Compound & System & Method & V partial atomic charge (Hirshfeld) [e] & Integrated spin density on the V atom (Hirshfeld partitioning) \\
\hline
gaseous VH(vinyl)3⁺ & triplet, rearranged, cation of: hydridotrivinylvanadium & ωB97X-D3(BJ) & 0.45 & 1.92 \\